r²SCAN+rVV10 run on one Si atom on isolated graphene with one C6 ring removed and the dangling bonds of its 6 rim carbons each saturated by one F, position: landing site finished: guest harmonic frequency ω (highest mode, sheet held rigid) = 459 cm^-1, 2nd highest harmonic vibrational frequency of the guest (sheet fixed) = 147 cm^-1, harmonic wavenumber ν̃ of the 3rd highest guest mode (rigid sheet) = 110 cm^-1